DFT results

compound  space group  theory  density of states within about 0.4 eV of the Fermi level [states/eV per atom]
trigonal Sn3MoS2Se6  P3m1  LDA  0.426